Simulation summary

Crystal & System & Theory & Remark & Result \\
\hline
bare amorphous Al2O3 substrate & reaction Mo(PhEt)2 → Mo(PhEt)* + PhEt (Mo(PhEt)2 = bis(ethylbenzene)molybdenum), 1.11 nm² supercell, gas pressure 10 Pa & transition-state theory on HSE06-D3(BJ)//r2SCAN+rVV10 & r2SCAN+rVV10 missed its lab check on sticking probabilities; a lower path may exist; from a constrained structure, not a true saddle; one patch of a glass that a learned potential made; with estimated vibrations & log10 of the reaction probability per collision (250 °C) -3.5 \\
bare W(110) slab & reaction WCl5 → WCl4* + Cl* at a full inhibitor layer of aniline (bound by aniline → C6H6N* + ½ H2; 2.7 per nm²), less one molecule per cell,, 1.48 nm² supercell, gas pressure 10 Pa & transition-state theory on r2SCAN+rVV10 & not checked against measurements; an upper limit; with estimated vibrations & log10 of the reaction probability per collision (400 °C) 0.0 \\
OH-terminated hexagonal La2O3(0001) at a coverage of 10.0 OH nm⁻² & reaction [C4H9S]* + Ru(EtCp)2 → EtCp* + [C4H9S]Ru(EtCp) (Ru(EtCp)2 = bis(ethylcyclopentadienyl)ruthenium) at a full inhibitor layer of butanethiol (bound by BuSH + OH* → C4H9S* + H2O; 5.8 per nm²), 1.20 nm² supercell, gas pressure 10 Pa & transition-state theory on rev-vdW-DF2//r2SCAN+rVV10 & not checked against measurements; from a constrained structure, not a true saddle; the slab has a lower form; the surface has many forms, and lower ones may exist; with estimated vibrations & log10 of the reaction probability per collision (250 °C) -105.8 \\
amorphous TiO2 with 4.1 OH per nm² & reaction O-H* + HfCl4 → O-HfCl3* + HCl at a full inhibitor layer of trimethoxy(propyl)silane (bound by Si(nPr)(OMe)3 + H* → SiC5H13O2* + CH4O; 2.0 per nm²), 1.46 nm² cell, gas at 10 Pa & transition-state theory on r2SCAN+rVV10 & not checked against measurements; from a constrained structure, not a true saddle; one patch of a glass that a learned potential made; the rate leaves out the wait in a deeper state, so may be far too fast; the top may be a constrained point on the way into the layer; with estimated vibrations & log10 of the reaction probability per collision (250 °C) -0.1 \\
bare Rh(111) & reaction MoO2Cl2 → MoO2Cl* + Cl* at a full inhibitor layer of (dimethylamino)trimethylsilane (bound by SiMe3(NMe2) → SiC5H14N* + ½ H2; 2.0 per nm²), less one molecule per cell,, 0.99 nm² cell, gas at 10 Pa & transition-state theory on optB88-vdW//r2SCAN+rVV10 & not checked against measurements; an upper limit; its electronic state is in doubt; r2SCAN+rVV10's magnetism here may be an artefact; with estimated vibrations & log10 of the reaction probability per collision (400 °C) 0.0 \\
pristine RuO2(110) & reaction Hf(NMe2)4 → Hf(NMe2)3* + NMe2* (Hf(NMe2)4 = tetrakis(dimethylamido)hafnium), 1.18 nm² supercell, gas pressure 10 Pa & transition-state theory on optB88-vdW//r2SCAN+rVV10 & r2SCAN+rVV10 missed its lab check on sticking probabilities; an upper limit; its electronic state is in doubt; no saddle was found; r2SCAN+rVV10's magnetism here may be an artefact & log10 of the reaction probability per collision (250 °C) 0.0 \\
bare Mo(110) slab & reaction [C8H17O3P]H* + MoCl5 → [C8H17O3P]MoCl4* + HCl at a full inhibitor layer of octylphosphonic acid (bound by OctPO3H2 → PC8H18O3* + ½ H2; 5.9 per nm²), 1.54 nm² supercell, gas pressure 10 Pa & transition-state theory on rev-vdW-DF2//r2SCAN+rVV10 & not checked against measurements; from a constrained structure, not a true saddle; with estimated vibrations & log10 of the reaction probability per collision (400 °C) -58.8 \\
hydroxylated monoclinic ZrO2(-111), with 4.5 bridging OH per nm² & reaction MoCl5 → MoCl4* + Cl* at a full inhibitor layer of butanal (bound by butanal + H* → C4H9O*; 3.0 per nm²), less one molecule per cell,, 1.33 nm² cell, gas at 10 Pa & transition-state theory on r2SCAN+rVV10 & not checked against measurements; an unconfirmed saddle; the true top may be higher; with estimated vibrations & log10 of the reaction probability per collision (400 °C) 0.0 \\